Simulation summary

1. 3C-SiC [F-43m], +5.4% shear strain between [001] and [110]: PBE average electron effective mass 0.29 mₑ [experiment: unstrained SiC (zincblende, F-43m): electron mass = 0.31 m_e]
2. rock-salt lithium hydride: PET-OMAD-S (machine-learned potential) v$_L$ (polycrystal) 10.17 km/s, transverse acoustic velocity v$_T$ in polycrystalline form 6.667 km/s, Debye temperature Θ$_D$ from the average sound velocity 1096 K [experiment: longitudinal speed of sound = 10.15 km/s (polycrystal, 298 K, 7Li isotope, Voigt average of single-crystal constants, ultrasound), transverse speed of sound = 6.75 km/s (polycrystal, 298 K, 7Li isotope, ultrasound), Debye temperature = 1190 K (calorimetric, 7LiH, low-temperature value)]